[r2SCAN+rVV10] CO adsorbed at the bare (001) face of monoclinic ZrO₂, adsorbed as the whole molecule, 0.93 per square nanometre (remark: the surface is metastable, as it has a lower form; a bond of the surface opens): length of the shortest adsorbate-to-surface C-Zr bond = 2.25 Å, length of the shortest adsorbate-to-surface O-Zr bond = 2.12 Å, length of the shortest adsorbate-to-surface C-O bond = 1.31 Å, largest change in carbon-oxygen bond length on adsorption = 0.142 Å